Simulation summary

Ag2MnGeTe4 in #121 by r2SCAN -> heat of formation -0.21 eV atom⁻¹
LaScGe in #139 by r2SCAN -> heat of formation -0.83 eV atom⁻¹